Simulation summary

BaAg2SnS4 (space group I222) by DFT (r2SCAN) => axial strain εa (%) at a volume strain of 1% 0.04, percent change in lattice parameter b per 1% change in volume 0.52, Δc/c (%) per 1% ΔV/V 0.44
rhombohedral CaMnF6 (space group R-3) by r²SCAN+U => Ca RMS displacement per axis at 0 K 0.053 Å, Mn RMS displacement per axis at 0 K 0.042 Å, F RMS displacement per axis at 0 K 0.070 Å